Calculated properties

Q: What does PET-MAD-S 1.6 (machine-learned potential) give for ScInN₂ (No. 12)?
A: The compression modulus is 193 GPa.

Task: estimate the PET-OMAD-S (machine-learned potential) result for Ti₂GaAl (No. 47).
Answer: compression modulus 114 GPa